Simulation summary

Calculations on the reaction [C6H6N]* + HfCl4 → Cl* + [C6H6N]HfCl3 at a full inhibitor layer of aniline (bound by aniline + OH* → C6H6N* + H2O; 4.6 per nm²), less one molecule per cell, on hydroxylated monoclinic HfO2(-111) slab with a terminal OH density of 2.3 nm⁻² and a bridging OH density of 2.3 nm⁻² (1.31 nm² cell, gas at 10 Pa) with transition-state theory on HSE06-D3(BJ)//r²SCAN+rVV10 (remark: not checked against measurements; from a constrained structure, not a true saddle; the top may be a constrained point on the way into the layer; with estimated vibrations) yield an Arrhenius activation energy for reaction from the adsorbed state (250 °C) of 0.39 eV, a log10 of the forward rate constant from the adsorbed state (s⁻¹) at 250 °C of 9.3, a common logarithm of the rate coefficient for the reverse process (per second) at 250 °C of 7.0 and a log10 of the probability of reaction per gas-surface collision at 250 °C of -2.7.